Simulation summary

theta-aluminum(III) oxide, defect pair of an Al monovacancy and an O monovacancy, charge 0, spin 1/2, on the Al site with 4 O at a mean 1.77 Å and the O site with 3 Al at a mean 1.83 Å, about Cs symmetry, nucleus: Al with 4 O at 1.75 to 1.80 Å, 4.32 Å from the atom with the most spin, mean of 2 alike
functional: hybrid DFT (HSE06)
²⁷Al quadrupolar coupling constant: 5.51 MHz
ηQ: 0.76
integrated spin magnetization in the atom's Voronoi volume: 0.000 electrons

wurtzite AlN (P63mc), As on N's site, charge +1, spin 1/2, about C3v symmetry, nucleus: Al with 4 N at 1.86 to 1.93 Å, 4.77 Å from the atom with the most spin, mean of 3 alike
functional: hybrid DFT (HSE06)
remark: the sign means little, as η is near 1
²⁷Al quadrupolar coupling constant: -5.94 MHz
ηQ: 0.96

diamond cubic elemental silicon, defect pair of an Al substitutional and the Fe interstitial, charge +1, spin 2, about Cs symmetry, nucleus: Al with 4 Si at 2.37 to 2.51 Å and 1 Fe at 2.45 Å, part of the defect, 2.45 Å from the atom with the most spin
functional: PBEsol on HSE06 geometries
²⁷Al quadrupolar coupling constant: -13.5 MHz
integrated spin magnetization in the atom's Voronoi volume: 0.110 electrons

α-quartz silicon(IV) oxide, defect pair of Al incorporated on the Si sublattice and C incorporated on the Si sublattice, charge 0, spin 1/2, about C1 symmetry, nucleus: Al with 4 O at 1.70 to 1.84 Å, part of the defect, 3.62 Å from the atom with the most spin
functional: r²SCAN on HSE06 geometries
²⁷Al quadrupolar coupling constant: 12.7 MHz
integrated spin magnetization in the atom's Voronoi volume: 0.000 electrons